Simulation summary

| Formula | Functional | Remark | 0 K thermochemical limit for the reaction [eV] |
|---|---|---|---|
| gas-phase dissociative electron attachment e⁻ + LaH(iPr)2 → La(iPr)2⁻ + H | B2GP-PLYP-D3(BJ)//ωB97X-D3(BJ) | not checked against measurements | 2.36 |
| gas-phase dissociative ionization e⁻ + Se(NEtMe)2 → Se(NEtMe) + NEtMe⁺ (rearranged) + 2 e⁻ | r²SCAN-D4//ωB97X-D3(BJ) | not checked against measurements | 6.86 |